Cu_Ga near the a-Al2O3/a-InGa3Zn2O8 interface, site in the amorphous InGa3Zn2O8 film, 0.4 Å off interface 1, CN = 4 (O) by HSE06 hybrid DFT (remark: one site in one model; its depth differs with its charge; this method missed its lab check) => 63Cu isotropic hyperfine interaction at the main spin-bearing atom, charge state +2 -190.0 MHz